DFT results

rock-salt NaCl (space group Fm-3m) was studied in BLYP, where its highest Γ-point phonon frequency including LO-TO splitting equals 238 1/cm and its LO(Γ) frequency equals 238 1/cm. In the lab, NaCl (Fm-3m) shows a zone-centre LO phonon of 264 cm⁻¹ (cubic).

NdVO4 (space group I4_1/amd) was studied in PBE0, where its highest Γ-point phonon frequency including LO-TO splitting equals 979 1/cm.

3C-AlN was studied in r²SCAN, where its highest Γ-point phonon frequency including LO-TO splitting equals 911 1/cm and its LO(Γ) frequency equals 911 1/cm. Experiment gives it a zone-centre LO phonon of 902 cm⁻¹ (zincblende).

Within HSEsol, Ba3V2O8 (space group R-3m) is found to have a highest Γ-point phonon frequency including LO-TO splitting of 974 1/cm.

fluorite CdF2 (space group Fm-3m) was studied in GGA-PBE, where its highest Γ-point phonon frequency including LO-TO splitting equals 358 1/cm and its LO(Γ) frequency equals 358 1/cm. In experiments on it, the zone-centre LO phonon is 394 cm⁻¹ (fluorite, single crystal, infrared).

1T-ZrSe2 (space group P-3m1) was studied in HSE, where its highest Γ-point phonon frequency including LO-TO splitting equals 268 1/cm.

spinel ZnCr2S4 (space group Fd-3m) was studied in PBE0, where its highest Γ-point phonon frequency including LO-TO splitting equals 408 1/cm.

Within revPBE, calomel (HgCl) (remark: it relaxed far from the starting structure) is found to have a highest Γ-point phonon frequency including LO-TO splitting of 305 1/cm.

Within revPBE+D3, 3C-SiC (space group F-43m) is found to have a highest Γ-point phonon frequency including LO-TO splitting of 980 1/cm and a LO(Γ) frequency of 980 1/cm. Experimentally, it has a zone-centre LO phonon of 972 cm⁻¹ (cubic).

NaCl-type AgF was studied in GGA-PBE (remark: the same as without the splitting, since it is a metal in PBE), where its highest Γ-point phonon frequency including LO-TO splitting equals 159 1/cm. Experiment gives it a zone-centre LO phonon of 9.6 THz, or 320 cm⁻¹ (NaCl structure).

zero-dimensional perovskite Cs4PbBr6 (space group R-3c) was studied in GGA-PBE, where its highest Γ-point phonon frequency including LO-TO splitting equals 119 1/cm.

Within vdW-DF-cx, rock-salt EuSe (remark: the same as without the splitting, since it is a metal in vdW-DF-cx) is found to have a highest Γ-point phonon frequency including LO-TO splitting of 150 1/cm. In experiments on it, the zone-centre LO phonon is 182 cm⁻¹ (cubic, 300 K, IR measurement).

zinc-blende ZnSe (space group F-43m) was studied in BLYP, where its highest Γ-point phonon frequency including LO-TO splitting equals 223 1/cm and its LO(Γ) frequency equals 223 1/cm. In experiments on it, the zone-centre LO phonon is 256 cm⁻¹ (zincblende, 300 K).

Within r²SCAN0, KI (space group Fm-3m) is found to have a highest Γ-point phonon frequency including LO-TO splitting of 137 1/cm and a LO(Γ) frequency of 137 1/cm. Experimentally, it has a zone-centre LO phonon of 141 cm⁻¹ (at 77 or 295 K).

AlTi4N3 (space group P6_3/mmc) was studied in revPBE (remark: the same as without the splitting, since it is a metal in revPBE), where its highest Γ-point phonon frequency including LO-TO splitting equals 584 1/cm.

Within RPBE, spinel ZnCo2O4 is found to have a highest Γ-point phonon frequency including LO-TO splitting of 654 1/cm.

Within PBE+D3, B1 RbBr is found to have a highest Γ-point phonon frequency including LO-TO splitting of 124 1/cm and a LO(Γ) frequency of 124 1/cm. Measurements on it find a zone-centre LO phonon of 127 cm⁻¹ (infrared reflectivity oscillator fit).

wolframite-type MgWO4 (space group P2/c) was studied in BLYP, where its highest Γ-point phonon frequency including LO-TO splitting equals 866 1/cm.

double perovskite Cs2NaFeCl6 was studied in r²SCAN+U+rVV10 (remark: with HSE06's ε∞), where its highest Γ-point phonon frequency including LO-TO splitting equals 309 1/cm.

Within HSE, T′-phase Nd2CuO4 is found to have a highest Γ-point phonon frequency including LO-TO splitting of 614 1/cm.

Within LDA, vacancy-ordered double perovskite Cs2SnI6 (remark: the same as without the splitting, since it is a metal in LDA) is found to have a highest Γ-point phonon frequency including LO-TO splitting of 162 1/cm.

Within r²SCAN+rVV10, stibnite (Sb2S3) is found to have a highest Γ-point phonon frequency including LO-TO splitting of 345 1/cm.

rock-salt EuS (space group Fm-3m) was studied in vdW-DF2 (remark: the same as without the splitting, since it is a metal in vdW-DF2), where its highest Γ-point phonon frequency including LO-TO splitting equals 176 1/cm. Measurements on it find a zone-centre LO phonon of 266.5 cm⁻¹ (cubic, IR measurement).

Within B3LYP, Cr2O3 (space group R-3c) is found to have a highest Γ-point phonon frequency including LO-TO splitting of 729 1/cm.